First-principles data

* HBr3 in P2_1/m: HSE06+D3(BJ) R(589 nm) 18.38 %, refractive index at 589 nm 2.462, 589 nm extinction coefficient 0.283, refractive index at 193 nm 2.112, 193 nm extinction coefficient 0.836
* V4Mo3Ru2 in P-3m1, at 4 GPa: DFT-HSE06 calculated VBM–CBM gap 0.00 eV
* La2CoCrO6 in R-3: PBE+U unit-cell edge length a 5.541 Å, c-axis length 13.23 Å
* Ca2HfNb3Ir4 in C222, at 6 GPa: DFT-PBEsol cell volume per atom 19.8 Å³ per atom
* RbLi3Ga4H4 in Pm: DFT-HSE06 calculated lowest direct bandgap 0.751 eV
* In4AlP3Bi2 in I-4m2: DFT-PBEsol C44 29.13 GPa, νH 0.311, polycrystalline longitudinal elastic wave velocity vl 3.810 km/s, shear sound speed (polycrystalline) 1.995 km/s, θD from elastic constants 216.6 K
* CaV2Se4 in C2/m: PET-OMat-S (machine-learned potential) bulk modulus B 53 GPa
* Y3MnAl3Pb2 in P-62m: MACE-MPA-0 (machine-learned potential) cell volume per atom 22.7 Å³ per atom
* CaFeSb2 in P4/nmm, at 1 GPa: PBEsol+DMFT largest paramagnetic-state d-shell local moment at long times 0.945 μB, max. d-shell μ_inst 1.971 μB, QP mass enhancement 1.823
* CrS2 in Fmm2, on the lattice of VS2: LDA (VWN) calculated VBM–CBM gap 0.00 eV
* TlInAl2Po4 in P4/nbm: PET-MAD-S 1.6 (machine-learned potential) E_f -0.31 eV atom⁻¹
* 2H-TaS2: HSEsol+SOC calculated VBM–CBM gap 0.00 eV
* BI3 in P6_3/m, at 4 GPa: HSE06+D3 effective mass of electrons 0.84 m_0
* LaIrGaSi in Cmcm: DFT-PBEsol (remark: without LO-TO splitting) highest optical phonon frequency at Γ 331 cm-1
* UReB3 in P6_3/mmc, +1.2% biaxial strain in the (0001) plane: SevenNet-l3i5 (machine-learned potential) (remark: without LO-TO splitting) highest optical phonon frequency at Γ 852 cm-1
* Mn7Pd9 in I4/mmm, at 6 GPa: DFT-PBEsol (remark: not the ground state) mean density of states in a window of roughly ±0.4 eV centred on EF 0.518 states/eV per atom, spin polarisation near the Fermi level -16.72 %, maximum site-projected spin moment 3.843 μB